DFT results

Formula & Space group & Case & Functional & Surface energy σ [J m⁻²] \\
\hline
NbW2Ge2Si4 & I4mm & (110) surface, 6.9 Å film & MACE-MPA-0 (machine-learned potential) & 1.59 \\